r2SCAN+U gives CrMoF5 (chromium molybdenum fluoride) (space group P21/c, No. 14) an E_f of -2.67 eV/atom.
r2SCAN predicts that RhIrPt6 (space group C2/m) has an E_f of 0.02 eV/atom.
r2SCAN gives Ce2PS (space group I41/amd, No. 141) an E_f of -2.11 eV/atom.
r2SCAN predicts that MgHfZr2C (magnesium hafnium zirconium carbide) (space group P4/mmm, No. 123) has an E_f of -0.39 eV/atom.
r2SCAN predicts that SrPt2O4 (strontium platinum oxide) (space group I41/a, No. 88) has an E_f of -1.41 eV/atom.
r2SCAN gives Y6Ni2Al (space group Immm) an E_f of -0.30 eV/atom.
r2SCAN+U predicts that Cu7Mn11O24 (space group P1) has an E_f of -1.58 eV/atom.
r2SCAN predicts that In2CrNpO8 (indium chromium neptunium oxide) (space group Cmmm, No. 65) has an E_f of -2.26 eV/atom.
r2SCAN+rVV10 predicts that Tc3Se4Cl (space group P-1) has an E_f of -0.70 eV/atom.
r2SCAN predicts that intermetallic WRhPd (space group Cmcm, No. 63) has an E_f of -0.16 eV/atom.
r2SCAN+rVV10 gives C4H7NO2S (space group P212121, No. 19) an E_f of -0.38 eV/atom.
r2SCAN gives AgBi2F11 (silver bismuth fluoride) (space group Ibam, No. 72) an E_f of -1.88 eV/atom.
r2SCAN gives BaIrGe3 (barium iridium germanide) (space group I4mm, No. 107) an E_f of -0.56 eV/atom.
r2SCAN predicts that Pb2ScPaO6 (lead scandium protactinium oxide) (space group C2/m, No. 12) has an E_f of -2.77 eV/atom.
r2SCAN+rVV10 predicts that Ag2CdBr2Cl2 (space group Pmn21) has an E_f of -0.76 eV/atom.
r2SCAN+U predicts that MnAgP2O7 (space group P21/c, No. 14) has an E_f of -2.11 eV/atom.